amorphous InGaZnO4, O atom (bonded to 3 In; 2.66 Å from the defect) at an O vacancy holding one H (charge +1; as H on metal; the missing O was bonded to 3 In and 1 Ga; nearest metals Ga at 1.9 Å, In at 2.2 Å, In at 2.4 Å, In at 2.6 Å and Ga at 3.6 Å)
functional: r²SCAN
remark: not checked against measurements; a learned potential made the glass; without the cell's charged background, about 0.2 eV higher per unit of positive charge; with the core hole its sign may differ
O 1s binding energy shift without final-state effects, relative to the O average in the defect-free film: 0.07 eV
ΔE_B(O 1s, initial state) with respect to the same site in the defect-free cell: 0.35 eV